Sc2SbS (Pnma) by r²SCAN → ħω_p (intraband, unscreened) 2.25 eV, lowest unscreened intraband plasma energy over electric-field directions 1.48 eV, lowest bulk plasmon energy 17.65 eV, absorptance averaged over the solar spectrum in the opaque limit 60 %, light transmittance τv of a 10 nm layer 42 %, width of the hyperbolic frequency range 0.00 eV
Al6Zn2Ba (P4/mmm) by r²SCAN → ħω_p (intraband, unscreened) 7.03 eV, lowest unscreened intraband plasma energy over electric-field directions 3.72 eV, lowest bulk plasmon energy 12.52 eV, LSPR quality factor −ε′/ε″ (λ = 633 nm) 0.66, absorptance averaged over the solar spectrum in the opaque limit 22 %, light transmittance τv of a 10 nm layer 12 %
La4SbPTe2 (P2/m) by r2SCAN+rVV10 → ħω_p (intraband, unscreened) 3.27 eV, lowest unscreened intraband plasma energy over electric-field directions 3.08 eV, lowest bulk plasmon energy 1.32 eV, transparency bandwidth above the plasmon resonance 0.00 eV, absorptance averaged over the solar spectrum in the opaque limit 64 %, light transmittance τv of a 10 nm layer 55 %
Hf2RuAu (P4/mmm) by r²SCAN → ħω_p (intraband, unscreened) 5.03 eV, lowest unscreened intraband plasma energy over electric-field directions 4.71 eV, lowest bulk plasmon energy 12.55 eV, LSPR quality factor −ε′/ε″ (λ = 633 nm) 0.19, absorptance averaged over the solar spectrum in the opaque limit 43 %, light transmittance τv of a 10 nm layer 35 %